Task: estimate the PET-OMat-S (machine-learned potential) result for Ta_V in WV4Ti (space group F-43m) (1 in 16).
Answer: substitution energy 0.56 eV

Task: estimate the HISS result for an AlInBP3(110) slab (space group Pmn2_1) (10.5 Å film).
Answer: calculated band gap 1.33 eV

Q: What does SCAN+rVV10 give for Ga6In2AsSe7 (space group P1) (middle pair)?
A: The net spin moment of the cell is 0.000 μB and the largest spin moment on one atom is 0.000 μB.

Task: estimate the PET-OMat-S (machine-learned potential) result for Pb4Se3Te (space group P21/m).
Answer: formation energy -0.52 eV per atom

Q: What does MACE-MPA-0 (machine-learned potential) give for an Ag3TeSe4(010) slab (space group Pmn2_1) (14.5 Å film)?
A: The surface energy is 0.08 J/m².

Task: estimate the r2SCAN result for the (100) surface of Ta2Rh3 (space group Fdd2) (9.4 Å film).
Answer: mean distance to the nearest neighbour 2.577 Å, distance between the film's outermost nuclei 7.865 Å and shortest distance between two atoms 2.516 Å

Task: estimate the r2SCAN+D3(BJ) result for a 2D form of TiP2S6 (space group R3) (1 layer).
Answer: electron effective mass 9.22 electron masses

Q: What does r2SCAN+SOC give for Zr_In^{0} (site 1 of 2) in GaIn3Zr12 (space group P4/mmm) (32-atom cell, from the pure elements) (remark: doubtful: it includes the strain energy of another functional's geometry)?
A: The formation energy is 1.84 eV.

Q: What does r2SCAN+SOC give for Rh8W3V (space group C2/m)?
A: The calculated band gap is 0.00 eV.

Q: What does BEEF-vdW give for In3Te (space group Pnma)?
A: The calculated band gap is 0.00 eV.

Q: What does LDA give for GaIn2P2As (space group Cm) (remark: doubtful: the gap is so narrow that the bands may be inverted)?
A: The electron effective mass is 0.03 electron masses.

Task: estimate the r2SCAN result for WTa2O6 (space group C2/m).
Answer: volume 11.2 Å³ per atom

Task: estimate the HSE06 result for NiMnSe3 (space group R-3) (remark: doubtful).
Answer: magnetic moment 0.27 μB per atom

Q: What does r2SCAN+D3(BJ)-ATM give for Ag substituting for Zn (site 2 of 2) in Zn3V2O8 (space group Cmce) (1 in 6)?
A: The substitution energy is 3.79 eV.

Task: estimate the rMS-RPBEl result for a 2D form of CrSeBr (space group P3m1) (2 layers).
Answer: magnetic moment 1.00 μB per atom

Task: estimate the PET-OMat-S (machine-learned potential) result for Pt4Fe (space group I4/m).
Answer: formation energy -0.14 eV per atom